Simulation summary

Q: What does DFT (r2SCAN) give for F-43m GaSb with [Si_Ga] = 1.1×10²¹ cm⁻³ (6.25% of Ga sites) (periodically arranged neutral impurities, cell dimensions from r2SCAN+rVV10 for the undoped crystal, no spin-orbit interaction) (remark: not checked against measurements)?
A: The number of conduction electrons per impurity atom is 1.